Calculated properties

| compound | space group | method | result |
|---|---|---|---|
| Ru2OF5 | P3121 | r2SCAN | density of states effective mass for electrons 5.5 m₀; N_C (300 K) 3.2e+20 cm⁻³; energy distance to the next-lowest conduction band with the same spin orientation 0.01 eV; exchange splitting between the conduction band minima of the two spin channels 0.02 eV; valence-band hole effective mass 9.4 m₀; hole DOS mass m_dh 7.2 m₀ |
| La3Se2S | Immm | r2SCAN+rVV10 | plasma energy 4.95 eV; rms Fermi velocity ⟨v_F²⟩^(1/2) 6.55 ×10⁵ m/s; resistivity–mean free path product (ρλ) 14.1 ×10⁻¹⁶ Ω m²; minimum plasma energy ħω_p 4.36 eV; maximum plasma frequency 5.52 eV; resistivity–mean free path product along the best axis 12.1 ×10⁻¹⁶ Ω m² |
| BaSi2P2 | P42mc | r2SCAN | electron effective mass in the ab plane 0.43 m₀; electron effective mass along c 1.5 m₀ |
| C5H5AuClOP | Fdd2 | r2SCAN+rVV10 | hull distance 246 meV/atom; crystal binding energy relative to isolated atoms 4.60 eV/atom; ρ 3.33 g/cm³; formation energy with SOC -0.191 eV/atom |